First-principles data

Calculations on the (10-1) surface of LaIn3S6 [P21/m] with r2SCAN yield a surface energy of 0.17 J/m². Calculations on a LuInF₆(01-12) slab [R-3, No. 148] (another termination) with r2SCAN (remark: may be polar) yield a surface energy of 1.62 J/m². Calculations on a 3R-AgRhO₂(0001) slab with r2SCAN yield a surface energy of 1.25 J/m². Calculations on a Zn₂₄S₂₃(010) slab [Pm, No. 6] with LDA yield a surface energy of 0.53 J/m². Calculations on an ordered AlAs₀.₂P₀.₈(110) slab [Cmc2₁, No. 36] with r²SCAN+rVV10 yield a surface energy of 1.04 J/m². Calculations on the (001) surface of CsIr2B2 [P4/mmm] with r²SCAN+rVV10 yield a surface energy of 0.52 J/m². Calculations on the (10-11) surface of Li3Ta8Ir8Al3Sn3Ge2 [R3m] with r2SCAN (remark: may be polar) yield a surface energy of 1.99 J/m². Calculations on a BiCu₁₆Zn₈Si₇Te₃₁I(111) slab [Cm, No. 8] with r2SCAN (remark: may be polar) yield a surface energy of 0.34 J/m². Calculations on the (100) surface of LiCuO2 [P21/c] with r²SCAN+U+rVV10 yield a surface energy of 1.13 J/m². Calculations on the (103) surface of Li4Zn3S5 [I-4m2] with r2SCAN yield a surface energy of 0.50 J/m². With r2SCAN, we obtain for a TaNi(01-15) slab [R-3m, No. 166] a surface energy of 2.83 J/m². Calculations on the (0001) surface of Mo3B2S9 [P-62m] with r²SCAN+rVV10 yield a surface energy of 0.17 J/m². With r2SCAN, we obtain for the (111) surface of MnAlSi [P4/nmm] a surface energy of 1.49 J/m². With r2SCAN, we obtain for a Na₈GaAl₄HSi₆BO₂₆F(01-1) slab [P1, No. 1] (remark: may be polar) a surface energy of 1.06 J/m². With r²SCAN+rVV10, we obtain for the (001) surface of Cs2(N3)I [P4/mbm] a surface energy of 0.33 J/m². With r2SCAN, we obtain for an YCoGe₂(111) slab [Cmcm, No. 63] (spin-unpolarized) a surface energy of 1.32 J/m². With r2SCAN, we obtain for a RhCuAl₂(221) slab [Cmme, No. 67] a surface energy of 1.91 J/m². With r2SCAN, we obtain for the (10-10) surface of BaMgGeO4 [P63] a surface energy of 1.09 J/m². With r2SCAN, we obtain for a Ti₂FeCo₃Ge₂(110) slab [Pn-3m, No. 224] a surface energy of 2.09 J/m². Calculations on a Ca₃TeSe₂(010) slab [Pmmn, No. 59] with r²SCAN+rVV10 yield a surface energy of 0.49 J/m². With r2SCAN, we obtain for the (021) surface of Mg2Ta2Mo3N8 [Cmcm] (remark: may be polar) a surface energy of 2.71 J/m². Calculations on a Nb₇O₈(010) slab [Cmmm, No. 65] with r2SCAN yield a surface energy of 0.62 J/m². With r2SCAN, we obtain for a Co₈Ge(411) slab [I4/mmm, No. 139] a surface energy of 2.15 J/m². Calculations on a Hf₂TaO₂N(001) slab [Amm2, No. 38] with r2SCAN yield a surface energy of 2.04 J/m².